DFT (PBEsol) run on Ni [Fm-3m], foreign Cd atom on the (100) crystal face, unreconstructed vicinal (9 -1 1) surface, steps along [011], terrace width 11.0 Å, one Cd per 7.3 Å of step length, Cd substituting for a step-edge Ni atom finished: magnetic moment on the Cd atom = 0.0 μ_B